compound, symmetry, system, functional, remark, formation energy per atom [eV/atom], experiment
RuCoNi, #11, -, RPBE, doubtful: it includes the strain energy of another functional's geometry, 0.18, -
CaAl2PbSi, #156, -, PET-OMAD-S (machine-learned potential), -, -0.16, -
ordered Hf0.8Ti0.2S2, #12, -, DFT-LDA, doubtful: it includes the strain energy of another functional's geometry, -1.73, -
SrZrNb2O8, #5, -, GGA-PBE, -, -2.96, -
chalcopyrite MgSnAs2, -, -, rSCAN, doubtful: it includes the strain energy of another functional's geometry, -0.42, -
Zn3Pb, #221, -, RPBE, -, 0.25, -
TiTaSi4, #13, -, GGA-PBE, doubtful: it includes the strain energy of another functional's geometry, -0.51, -
PdNiSi2, #11, -, GGA-PBEsol, doubtful: it includes the strain energy of another functional's geometry, -0.55, -
InGaB2N4, Pm, -, SevenNet-l3i5 (machine-learned potential), -, -0.24, -
rubidium fluoride, #225, -, PBE+D3(BJ), -, -2.76, formation enthalpy = -132.8 kcal/mol (298 K)
WMoS2Te2, #8, "atomically thin sheet, 1-layer", PBE+D3(BJ), -, -0.41, -
Zn3TeO2, #36, -, MACE-MPA-0 (machine-learned potential), -, -1.06, -
Y2ScAl3N6, #12, -, PET-MAD-S 1.6 (machine-learned potential), -, -1.59, -
BiSbSe2Te, #160, -, PET-OMAD-S+D3(BJ) (machine-learned potential), -, -0.24, -
Mg2Zn6S6SeTe, #8, -, SevenNet-l3i5+D3(BJ) (machine-learned potential), -, -0.88, -
W2MoS3Se3, #8, -, optB86b-vdW, doubtful: it includes the strain energy of another functional's geometry, -0.79, -
Bi2SbAsSe3Te3, #6, -, PET-OMat-S+D3(BJ) (machine-learned potential), -, -0.23, -
TiN, P63/mmc, -, GGA-PBEsol, -, -1.86, TiN (Fm-3m): formation enthalpy = -337.86 kJ/mol (298 K)
ordered SnS1.5Se0.5, #26, "atomically thin sheet, 1-layer", r2SCAN+rVV10, doubtful: it includes the strain energy of another functional's geometry, -0.49, -
Al3Zn, #194, -, SevenNet-0 (machine-learned potential), -, 0.02, -
PbCdTe2, R-3m, -, GGA-PBE, -, -0.36, -
SnSi2CGe2, #44, -, PET-OMat-S (machine-learned potential), -, 0.36, -
Ni3Te2, P21/m, -, DFT-LDA, doubtful: it includes the strain energy of another functional's geometry, -0.07, -
rock-salt nickel hydride, -, -, r2SCAN meta-GGA, -, -0.02, "formation enthalpy = -4.4 kJ/mol, or -0.0228 eV/atom"
Ru4Co2Cu2Al7, #8, -, SevenNet-l3i5 (machine-learned potential), -, -0.40, -
Zn4Te2SeS, #111, -, GGA-PBE, -, -0.60, -
ZrSnS2Se2, #6, -, PBE+D3(BJ), -, -0.93, -
Hf2Ta2NbCN4, #8, -, GGA-PBE, -, -1.33, -
CsCl-type RuZr, -, -, GGA-PBEsol, -, -0.64, formation enthalpy = -150 kJ/mol (calorimetry)
MgZn2Cd3O6, #156, -, AM05, doubtful: it includes the strain energy of another functional's geometry, -1.38, -
Janus PtSSe, #156, "atomically thin sheet, 1-layer", DFT-LDA, doubtful: it includes the strain energy of another functional's geometry, -0.37, -
PdPt3Ge2Si2, #6, -, vdW-DF-cx, doubtful: it includes the strain energy of another functional's geometry, -0.52, -